First-principles data

| Crystal | Case | Theory | ⁷⁵As NQCC [MHz] | Voronoi spin population of the atom [electrons] |
|---|---|---|---|---|
| gallium(III) arsenide | As_Ga-Te_As pair, charge 0, spin 1/2, about C3v symmetry, nucleus: As with 3 Ga at 2.44 to 2.45 Å and 1 As at 2.51 Å, 2.51 Å from the atom with the most spin, mean of 3 alike | DD-PBE0 on HSE06 geometries | 55.3 | 0.095 |